First-principles data

With LAK on r²SCAN geometries, we obtain for an O atom (neighbours Ga at 1.85 Å (which has 4 O), Zn at 2.00 Å (4 O), Zn at 2.08 Å (5 O), Zn at 2.28 Å (5 O); H at 2.00 Å; 2.0 Å from the defect) at interstitial H (charge 0; as H on metal; nearest metals Zn at 1.8 Å, Ga at 2.3 Å, Zn at 2.4 Å, Ga at 2.5 Å and Ga at 3.3 Å) in amorphous InGaZnO4 quenched at 270 K/ps (remark: a learned potential made the glass; the structure isn't a minimum in HSE06; this form is never the stable one in HSE06) an isotropic component of the ¹⁷O hyperfine tensor of -76.0 MHz, a smallest-magnitude ¹⁷O A-tensor principal component of -53.0 MHz, a principal value of A(¹⁷O) with the second-largest magnitude of -53.0 MHz and an oxygen-17 principal hyperfine parameter A of largest magnitude of -122 MHz.
With r2SCAN, we obtain for an O atom (neighbours Ga at 1.83 Å (which has 3 O), Zn at 1.97 Å (4 O), Zn at 2.01 Å (4 O), Zn at 2.22 Å (4 O); 3.1 Å from the defect) at an O vacancy (charge +1; the missing O was bonded to 1 Ga and 3 Zn; nearest metals Zn at 1.8 Å, Ga at 1.8 Å, Zn at 2.4 Å, Zn at 2.7 Å and Zn at 3.3 Å) in amorphous In-Ga-Zn oxide (In:Ga:Zn = 1:3:6) (remark: not checked against measurements; a learned potential made the glass; this form is never the stable one in HSE06) an isotropic component of the ¹⁷O hyperfine tensor of -30.5 MHz, a smallest-magnitude ¹⁷O A-tensor principal component of -18.2 MHz, a principal value of A(¹⁷O) with the second-largest magnitude of -18.3 MHz and an oxygen-17 principal hyperfine parameter A of largest magnitude of -55.0 MHz.
Calculations on an O atom (neighbours Ga at 1.85 Å (which has 4 O), Ga at 1.86 Å (3 O), Zn at 2.00 Å (5 O); 3.38 Å from the defect) at an O vacancy (charge +1; the missing O was bonded to 2 Ga and 2 Zn; nearest metals Zn at 1.9 Å, Ga at 2.0 Å, Ga at 2.5 Å, Zn at 2.6 Å and Zn at 3.1 Å) in amorphous Ga-Zn oxide (Ga:Zn = 1:1) with LAK on r²SCAN geometries (remark: not checked against measurements; a learned potential made the glass; this form is never the stable one in HSE06) yield an isotropic component of the ¹⁷O hyperfine tensor of -30.2 MHz, a smallest-magnitude ¹⁷O A-tensor principal component of -20.0 MHz, a principal value of A(¹⁷O) with the second-largest magnitude of -20.2 MHz and an oxygen-17 principal hyperfine parameter A of largest magnitude of -50.4 MHz.
With LAK on r²SCAN geometries, we obtain for an O atom (neighbours Zn at 1.95 Å (which has 3 O), Zn at 1.98 Å (3 O), In at 2.18 Å (6 O), In at 2.23 Å (5 O); 2.84 Å from the defect) at an O vacancy (charge +1; the missing O was bonded to 1 In, 1 Ga and 2 Zn; nearest metals Zn at 1.9 Å, Zn at 1.9 Å, In at 2.2 Å, Ga at 2.9 Å and Ga at 3.6 Å) in amorphous In-Ga-Zn oxide (In:Ga:Zn = 1:1:2) (remark: not checked against measurements; a learned potential made the glass; it may ionize in a larger cell; this form is never the stable one in HSE06) an isotropic component of the ¹⁷O hyperfine tensor of -60.8 MHz, a smallest-magnitude ¹⁷O A-tensor principal component of -51.2 MHz, a principal value of A(¹⁷O) with the second-largest magnitude of -51.4 MHz and an oxygen-17 principal hyperfine parameter A of largest magnitude of -79.7 MHz.
With HSE06 on r²SCAN geometries, we obtain for an O atom (neighbours Ga at 1.86 Å (which has 4 O), Zn at 1.99 Å (3 O), Zn at 2.00 Å (4 O), Zn at 2.03 Å (3 O); 2.91 Å from the defect) at an O vacancy (charge +1; the missing O was bonded to 4 Zn; nearest metals Zn at 1.8 Å, Zn at 2.2 Å, Zn at 2.2 Å, Zn at 2.5 Å and Zn at 3.3 Å) in amorphous Ga-Zn oxide (Ga:Zn = 1:2) (remark: not checked against measurements; a learned potential made the glass; it may ionize in a larger cell; this form is never the stable one in HSE06) an isotropic component of the ¹⁷O hyperfine tensor of -149 MHz, a smallest-magnitude ¹⁷O A-tensor principal component of -142 MHz, a principal value of A(¹⁷O) with the second-largest magnitude of -142 MHz and an oxygen-17 principal hyperfine parameter A of largest magnitude of -165 MHz.
With r2SCAN, we obtain for an O atom (neighbours Ga at 1.81 Å (which has 4 O), Ga at 1.84 Å (4 O), In at 2.45 Å (5 O); 2.97 Å from the defect) at an O vacancy (charge +1; the missing O was bonded to 2 In and 2 Ga; nearest metals In at 2.0 Å, In at 2.4 Å, Ga at 2.4 Å, Ga at 2.7 Å and Zn at 3.1 Å) in amorphous InGaZnO_x (In/Ga/Zn molar ratio 2/3/1) (remark: not checked against measurements; a learned potential made the glass; it may ionize in a larger cell; this form is never the stable one in HSE06) an isotropic component of the ¹⁷O hyperfine tensor of -50.3 MHz, a smallest-magnitude ¹⁷O A-tensor principal component of -42.9 MHz, a principal value of A(¹⁷O) with the second-largest magnitude of -43.2 MHz and an oxygen-17 principal hyperfine parameter A of largest magnitude of -64.9 MHz.
Calculations on an O atom (neighbours Ga at 1.89 Å (which has 3 O), Ga at 1.93 Å (5 O), Ga at 1.94 Å (4 O); 2.62 Å from the defect) at an O vacancy holding one H (charge 0; as H on metal; the missing O was bonded to 3 Ga; nearest metals Ga at 1.8 Å, Ga at 1.9 Å, Ga at 2.2 Å, Ga at 3.3 Å and In at 3.9 Å) in amorphous In-Ga oxide (In:Ga = 1:5) with LAK on r²SCAN geometries (remark: not checked against measurements; a learned potential made the glass; the structure isn't a minimum in HSE06; this form is never the stable one in HSE06) yield an isotropic component of the ¹⁷O hyperfine tensor of -95.0 MHz, a smallest-magnitude ¹⁷O A-tensor principal component of -86.0 MHz, a principal value of A(¹⁷O) with the second-largest magnitude of -86.0 MHz and an oxygen-17 principal hyperfine parameter A of largest magnitude of -114 MHz.
With LAK on r²SCAN geometries, we obtain for an O atom (neighbours Ga at 1.96 Å (which has 5 O), In at 2.18 Å (6 O), Zn at 2.29 Å (5 O); H at 0.990 Å; 0.99 Å from the defect) at an O vacancy holding two H (charge +1; as one H on metal and a hydroxyl; the missing O was bonded to 2 Ga and 2 Zn; nearest metals Zn at 1.7 Å, Ga at 1.9 Å, Ga at 2.3 Å, Zn at 2.5 Å and Ga at 3.4 Å) in amorphous InGaZnO_x (In/Ga/Zn molar ratio 1/3/2) (remark: not checked against measurements; a learned potential made the glass; it may ionize in a larger cell; this form is never the stable one in HSE06) an isotropic component of the ¹⁷O hyperfine tensor of -65.5 MHz, a smallest-magnitude ¹⁷O A-tensor principal component of -51.5 MHz, a principal value of A(¹⁷O) with the second-largest magnitude of -52.0 MHz and an oxygen-17 principal hyperfine parameter A of largest magnitude of -93.1 MHz.